DFT results

elemental silicon (Si), Ir$_{\mathrm{i}}$ center, net spin 0 μB at charge +1 and 1 μB at charge 0 by HSE (remark: the spin is unsure; from an extrapolated curve; such barriers missed their lab check, and real ones can be far lower) -> height of the crossing point above the initial-state minimum in the configuration coordinate diagram, hole capture at q = 0 0.08 eV
monoclinic hafnium(IV) oxide (P2$_{1}$/c, monoclinic), Au$_{\mathrm{Hf}}$ center, net spin 1 μB at charge -2 and 0 μB at charge -3 by DD-r2SCAN (remark: it has rearranged away from the named sites; the carrier changes its orbital on the way; one vibration describes it poorly; the host also self-traps holes; from an extrapolated curve; such barriers missed their lab check, and real ones can be far lower) -> height of the crossing point above the initial-state minimum in the configuration coordinate diagram, hole capture at q = -3 0.31 eV
β-Si3N4 (P63/m), As on N's site, on the N site with 3 Si neighbours at a mean 1.73 Å, net spin 1 μB at charge +1 and 0 μB at charge 0, in a metastable form at charge 0 by DD-r2SCAN (remark: one charge is never the lowest (negative U); such barriers missed their lab check, and real ones can be far lower) -> height of the crossing point above the initial-state minimum in the configuration coordinate diagram, hole capture at q = 0 1.80 eV, Marcus activation energy for hole capture by the defect in charge state 0 1.39 eV
alpha-quartz silicon(IV) oxide, P$_{\mathrm{Si}}$–V$_{\mathrm{O}}$, net spin 0 μB at charge +1 and 1 μB at charge 0, in a metastable form at charge 0 by DD-r2SCAN (remark: the carrier changes its orbital on the way; one vibration describes it poorly; from an extrapolated curve; such barriers missed their lab check, and real ones can be far lower) -> classical electron trapping barrier from configuration-coordinate potential energy curves, defect charge +1 before capture 0.05 eV
zincblende Si$_{0.5}$Ge$_{0.5}$ (F$\bar{4}$3m, cubic), Zn$_{\mathrm{i}}$ center, an ordered alloy, net spin 1 μB at charge +1 and 0 μB at charge 0 by DD-r2SCAN (remark: such barriers missed their lab check, and real ones can be far lower) -> height of the crossing point above the initial-state minimum in the configuration coordinate diagram, hole capture at q = 0 1.78 eV
indium gallium zinc oxide (InGaZnO$_{4}$) (P2/m, monoclinic), V$_{\mathrm{In}}$ center, with its cations ordered, on the In site with 6 O neighbours at a mean 2.19 Å, net spin 2 μB at charge -1 and 1 μB at charge -2 by DD-r2SCAN (remark: one charge is never the lowest (negative U); from an extrapolated curve; such barriers missed their lab check, and real ones can be far lower) -> classical electron trapping barrier from configuration-coordinate potential energy curves, defect charge -1 before capture 0.12 eV, height of the crossing point above the initial-state minimum in the configuration coordinate diagram, hole capture at q = -2 0.17 eV
gallium mononitride (GaN), Co$_{\mathrm{Ga}}$ center, net spin 4 μB at charge 0 and 3 μB at charge -1 by HISS (remark: such barriers missed their lab check, and real ones can be far lower) -> classical electron trapping barrier from configuration-coordinate potential energy curves, defect charge 0 before capture 1.91 eV, Marcus-theory energy barrier to electron capture, initial charge 0 1.68 eV, Marcus activation energy for hole capture by the defect in charge state -1 0.37 eV
zinc-blende GaAs (F-43m), Si on Ga's site next to a vacancy of As, net spin 0 μB at charge 0 and 1 μB at charge -1 by HISS (remark: the same atoms are lower as another defect; such barriers missed their lab check, and real ones can be far lower) -> classical electron trapping barrier from configuration-coordinate potential energy curves, defect charge 0 before capture 0.02 eV, Marcus-theory energy barrier to electron capture, initial charge 0 0.01 eV